[DFT-r2SCAN] NaAlSnO4 (space group I-4, No. 82): me* = 0.46 m0
[DFT-PBEsol] Y2Ga2AlSb5 (space group R3m): me* = 0.06 m0
[DFT (LDA)] InGa2P2As (space group Imm2, No. 44): me* = 0.06 m0
[DFT-PBEsol] GeHfO3 (space group P21/m) (remark: doubtful): me* = 0.84 m0
[DFT-HSE06] Ga2Sc2AlN5 (space group R3m): me* = 0.40 m0
[DFT-r2SCAN] CdAgCl3 (space group P-31m, No. 162): me* = 0.35 m0
[TASK] potassium tetrathiophosphate (K3PS4) (space group I-43m, No. 217): me* = 0.85 m0
[DFT-r2SCAN] Ba2YLuO5 (space group P1, No. 1): me* = 0.55 m0
[BLYP] Ca3Al2Se6 (space group R3, No. 146): me* = 0.32 m0
[DFT-r2SCAN] sodium tellurate(VI) (Na2TeO4) (space group I-42m, No. 121): me* = 0.64 m0
[DFT-PBEsol] ZrIrP (space group F-43m, No. 216): me* = 0.20 m0
[TASK] Na2CuNbS4 (space group I-42m, No. 121) (remark: doubtful): me* = 0.86 m0
[r2SCAN+D3(BJ)] HfZr2SSe5 (space group Cm, No. 8) (remark: doubtful): me* = 0.54 m0
[DFT-PBEsol] Tl2GeSeTe (space group P2_1/m, No. 11): me* = 0.20 m0
[DFT-r2SCAN] ordered PtSe0.75S0.25 (space group I-42m, No. 121): me* = 0.75 m0
[DFT-r2SCAN] YLuTaAsO8 (space group I-4m2): me* = 0.55 m0
[DFT-r2SCAN] SrPbWMoO8 (space group I-4, No. 82): me* = 1.52 m0
[WC] CsInS2 (space group R-3m, No. 166): me* = 0.20 m0
[DFT-PBEsol] Ba5OSe4 (space group Immm, No. 71): me* = 0.55 m0
[DFT-PBEsol] ordered LaHf0.5Zr0.5NO2 (space group C2, No. 5): me* = 0.65 m0
[DFT-PBEsol] Pb3CdS2Se2 (space group R3m, No. 160) (remark: doubtful): me* = 0.14 m0
[DFT-r2SCAN] SrSbAsO6 (space group P312, No. 149): me* = 0.43 m0
[DFT-r2SCAN] Pb6SnSe7 (space group I4/mmm): me* = 0.14 m0
[MS1] Rb2TiBrCl5 (space group I4mm) (remark: doubtful): me* = 3.07 m0